Simulation summary

compound	case	theory	remark	stable charge with the Fermi level at the CBM of amorphous Si3N4 [e]
extra O atom at an interstitial site near the SiO₂/Si₃N₄ interface	3.2 Å into the amorphous Si3N4 from interface 1, bonded to 2 Si at charge 0, bonded to 2 Si at charge -2	r2SCAN meta-GGA	one site in one model; shallow levels aren't counted; probably a metastable form	-2